Simulation summary

When the reaction Ru(tmm)(CO)3 → Ru(tmm)(CO)2* + CO (Ru(tmm)(CO)3 = tricarbonyl(trimethylenemethane)ruthenium) at a full inhibitor layer of aniline (bound by aniline + OH* → C6H6N* + H2O; 3.6 per nm²) on native oxide of Co metal (wurtzite CoO(0001) model, 5.7 bridging OH groups per nm²) (1.40 nm² slab cell, gas phase at 10 Pa) is calculated with transition-state theory on optB88-vdW//r2SCAN+rVV10 (remark: not checked against measurements; from a constrained structure, not a true saddle; this method nearly closes the oxide's gap; with estimated vibrations), the log10 of the net turnover frequency in s⁻¹ at 150 °C, neglecting competing reactions is -18.6, the log10 of the net turnover frequency in s⁻¹ at 250 °C, neglecting competing reactions is -15.1 and the log10 of the net turnover frequency in s⁻¹ at 350 °C, neglecting competing reactions is -12.8.

When bis(ethylcyclopentadienyl)ruthenium adsorbed on HfO$_2$($\bar{1}$11) (monoclinic, hydroxylated, terminal OH 2.3/nm², bridging OH 2.3/nm²) (1.31 nm² slab cell, gas phase at 10 Pa) is calculated with transition-state theory on HSE06-D3(BJ)//r2SCAN+rVV10 (remark: not checked against measurements), the log10 of the equilibrium fractional coverage by the intact molecule at 250 °C, ignoring reactions is -2.3.

We ran transition-state theory on r2SCAN+rVV10 on the reaction [C2H4S2]H* + HfCl4 → [C2H4S2]HfCl3* + HCl at a full inhibitor layer of 1,2-ethanedithiol (bound by ethanedithiol → C2H5S2* + ½ H2; 6.1 per nm²) on Cu(111) (clean surface) (1.48 nm² slab cell, gas phase at 10 Pa) (remark: not checked against measurements; an unconfirmed saddle; the separated products may be too high; with estimated vibrations) and found that its log10 of the net turnover frequency in s⁻¹ at 150 °C, neglecting competing reactions is -2.1, its log10 of the net turnover frequency in s⁻¹ at 250 °C, neglecting competing reactions is -1.7 and its log10 of the net turnover frequency in s⁻¹ at 350 °C, neglecting competing reactions is -1.4.

When the reaction O-H* + Cu(dmap)2 → O-Cu(dmap)* + Hdmap (Cu(dmap)2 = bis(1-dimethylamino-2-propoxo)copper) at a full inhibitor layer of (dimethylamino)trimethylsilane (bound by SiMe3(NMe2) + H* → SiC3H9* + C2H7N; 2.8 per nm²), less one molecule per cell, on amorphous SiO$_2$ surface bearing 4.1 OH groups per nm² (1.45 nm² slab cell, gas phase at 10 Pa) is calculated with transition-state theory on optB88-vdW//r2SCAN+rVV10 (remark: not checked against measurements; an unconfirmed saddle; one patch of a glass that a learned potential made; the slab has a lower form; with estimated vibrations), the Arrhenius activation energy of the reaction from the adsorbed state at 250 °C is 0.94 eV, the common logarithm of the forward reaction rate coefficient (per second, from the adsorbed state) at 250 °C is 2.8 and the log10 of the probability of reaction per gas-surface collision at 250 °C is -3.6.

When the reaction [C2H6N]* + Hf(MeCp)2Me2 → Me* + [C2H6N]Hf(MeCp)2Me (Hf(MeCp)2Me2 = dimethylbis(methylcyclopentadienyl)hafnium) at a full inhibitor layer of bis(dimethylamino)dimethylsilane (bound by SiMe2(NMe2)2 → SiC4H12N* + C2H6N*; 1.3 per nm²) on W(110) (clean surface) (1.48 nm² surface unit cell) is calculated with r2SCAN+rVV10 (remark: not checked against measurements; from a constrained structure, not a true saddle), the apparent activation energy relative to the separated reactants is 2.18 eV and the activation energy E$_a$ referenced to the adsorbed state is 2.88 eV.

When the reaction [C4H9S]* + Y(MeCp)3 → MeCp* + [C4H9S]Y(MeCp)2 (Y(MeCp)3 = tris(methylcyclopentadienyl)yttrium) at a full inhibitor layer of butanethiol (bound by BuSH → C4H9S* + ½ H2; 5.6 per nm²) on bare TiN(100) slab (1.78 nm² slab cell, gas phase at 10 Pa) is calculated with transition-state theory on rev-vdW-DF2//r2SCAN+rVV10 (remark: not checked against measurements; an inhibitor lifts off the surface, over an unknown barrier; from a constrained structure, not a true saddle; the reference layer relaxed to a lower form; with estimated vibrations), the log10 of the probability of reaction per gas-surface collision at 250 °C is -51.2.

When H2 adsorbed on hydroxylated monoclinic ZrO2(-111), with 4.5 bridging OH per nm², carrying the product of O-H* + Ru(EtCp)(NC4H4) → O-Ru(EtCp)* + pyrrole (1.33 nm² surface unit cell) is calculated with HSE06-D3(BJ)//r2SCAN+rVV10 (remark: not checked against measurements; the precursor's own reaction is doubtful), the non-dissociative adsorption energy (negative if bound) is -0.20 eV.

We ran transition-state theory on HSE06-D3(BJ)//r2SCAN+rVV10 on the reaction O-H* + MoF6 → O-MoF5* + HF at a full inhibitor layer of butylphosphonic acid (bound by BuPO3H2 + OH* → PC4H10O3* + H2O; 5.4 per nm²) on amorphous Al$_2$O$_3$ surface bearing 7.2 OH groups per nm² (1.11 nm² slab cell, gas phase at 10 Pa) (remark: not checked against measurements; from a constrained structure, not a true saddle; one patch of a glass that a learned potential made; the reference layer relaxed to a lower form; the slab has a lower form; with estimated vibrations) and found that its common logarithm of the forward reaction rate coefficient (per second, from the adsorbed state) at 400 °C is -29.6.